Simulation summary

When spinel ZnGa2O4 in Fd-3m is calculated with PBEsol+D3, the Poisson's ratio (Hill) is 0.317, the longitudinal sound speed in the polycrystalline material is 7.017 km/s, the polycrystalline transverse sound velocity is 3.630 km/s and the Debye characteristic temperature from elastic data is 554.9 K. In the lab, GaP (F-43m) shows a Poisson's ratio of 0.31 (single crystal), a Knoop hardness of 9.45 GPa (25 g load, varies by ±1550 MPa with indenter orientation), a longitudinal speed of sound of 6.33 km/s, a transverse speed of sound of 3.75 km/s and a Debye temperature of 446 K (sphalerite). When zinc-blende GaP in F-43m is calculated with PBE, the Poisson's ratio (Hill) is 0.242, the hardness (Vickers, empirical estimate) is 7.411 GPa, the longitudinal sound speed in the polycrystalline material is 6.066 km/s, the polycrystalline transverse sound velocity is 3.536 km/s and the Debye characteristic temperature from elastic data is 421.3 K.